Simulation summary

Crystal & Space group & Case & Theory & Result \\
\hline
TiGeSe4 & P2/m, No. 10 & cell parameters taken from TiSnSe4 & rVV10 & mean NN distance 2.622 angstrom; mean Ge-site bond distance (CN = 6) 2.694 angstrom \\
Hf2TiN3 & P-3m1 & -4.5% biaxial strain in the (0001) plane & CHGNet 0.3.0 (machine-learned potential) & volume 10.7 Å3/atom \\
SnTiC2 & R-3m & - & DFT-LDA & ΔEf 0.52 eV atom⁻¹ \\
Hf2SnGeO8 & Immm & at 2.5 GPa & GGA-PBEsol & volume 11.5 Å3/atom \\